Simulation summary

crystal	space group	case	method	remark	result
Nb₃Si₂	P4/mbm	-	BEEF-vdW	-	density of states within about 0.4 eV of the Fermi level 0.597 states/eV per atom
Ta₄TiNb₄	Fmmm	-	HSE06	-	formation energy 0.0 eV/atom
Dy₂O₂S (dysprosium oxysulfide)	P3̄m1	-	MACE-MPA-0 (machine-learned potential)	-	volume 17 Å³/atom
Y3PSb2	I4/mmm	(001) surface, 8.9 Å film	MACE-MPA-0 (machine-learned potential)	-	surface energy 0.4 J/m2
tausonite (strontium titanate)	-	Si_O, 1 out of 24	r2SCAN+rVV10	doubtful: the moment doesn't fit the electron count, so bands are partly filled on this k-mesh	net spin moment of the cell 2.217 μB; largest spin moment on one atom 0.612 μB
LaY2AlC	P2/m	Ba substituting for La, 1 in 6	r²SCAN	-	substitution energy 1.8 eV
TlHgInBr₅Cl	P1	-	GGA-PBEsol	-	volume 33 Å³/atom
CaScCu₂Ge₂(112̄0) slab	P3̄m1	8.4 Å slab	r²SCAN	-	work function 3.9 eV
Nb₂Pd(100) slab	I4/mcm	6.3 Å slab	GGA-PBEsol	-	work function 4.2 eV
Ca₂MgSe₃(100) slab	Immm	4.0 Å slab	r2SCAN+D3(BJ)-ATM	-	electron affinity 2.3 eV
alpha-Sr₂VO₄	I4/mmm	Ga_V, 1 out of 5	r²SCAN	-	density of states within about 0.4 eV of the Fermi level 0.186 states/eV per atom; spin polarisation near the Fermi level 94.75 %; net spin moment of the cell 3 μB; largest spin moment on one atom 0.643 μB
Au₃Cu	Pm3̄m	Ta_Cu, 1 out of 8	HSE12	-	density of states within about 0.4 eV of the Fermi level 0.324 states/eV per atom
Hf₅MoRu₄	P4/mmm	-	PET-OMat-S (machine-learned potential)	-	formation energy -0.6 eV/atom
Al₄As₃Sb	Amm2	V_Sb⁰, relative to the pure elements, supercell of 48 atoms	LDA	doubtful: it includes the strain energy of another functional's geometry	formation energy 3.1 eV
Fe₇Ga₃(100) slab	C2/m	12.7 Å slab	r²SCAN	-	surface energy 1.9 J/m2
ZrInSn	Cmcm	-	HSE12s	-	density of states within about 0.4 eV of the Fermi level 0.422 states/eV per atom